Simulation summary

We ran HISS on Sr$_{Ga}$ in wurtzite GaN (μ$_{tot}$(q = 0) = 1 μB, μ$_{tot}$(q = -1) = 0 μB) and found that its ΔQ in the one-dimensional configuration coordinate diagram (0/-1) is 2.35 amu^½ Å and its peak atomic displacement for the 0/-1 charge-state pair is 0.13 Å.

We ran HSE06 on Sb$_{Si}$–V$_{Si}$ in diamond cubic Si (total magnetic moment 1 μB for q = 0 and 0 μB for q = -1, metastable configuration at q = 0) (remark: the spin is unsure; may be a broken-symmetry spin state; it has rearranged away from the named sites) and found that its ΔQ in the one-dimensional configuration coordinate diagram (0/-1) is 8.95 amu^½ Å and its peak atomic displacement for the 0/-1 charge-state pair is 0.71 Å.

We ran r²SCAN on Hg$_{Al}$ in 2H-AlN (μ$_{tot}$(q = 0) = 1 μB, μ$_{tot}$(q = -1) = 0 μB) and found that its ΔQ in the one-dimensional configuration coordinate diagram (0/-1) is 1.91 amu^½ Å and its peak atomic displacement for the 0/-1 charge-state pair is 0.12 Å.

We ran HSE06 on P$_{Hf}$ in monoclinic HfO$_{2}$ (μ$_{tot}$(q = 0) = 1 μB, μ$_{tot}$(q = -1) = 0 μB) (remark: one charge is never the lowest (negative U)) and found that its ΔQ in the one-dimensional configuration coordinate diagram (0/-1) is 2.17 amu^½ Å and its peak atomic displacement for the 0/-1 charge-state pair is 0.14 Å.